DFT results

We ran PBE0-D3(BJ) on gaseous Se(NEtMe)2 and found that its Se-L bond length (L bound through N) is 1.828 angstrom, its q_IAO of the central Se is 0.43 e and its q_Bader(Se), central atom is 0.74 e.